Computed values

Crystal, Theory, Remark, "Eth (thermochemical, 0 K) [eV]"
gas-phase dissociative ionization e⁻ + WOCl4(SMe2) → WCl4(SMe2)⁺ + O + 2 e⁻, B2GP-PLYP-D3(BJ)//ωB97X-D3(BJ), not checked against measurements, 13.38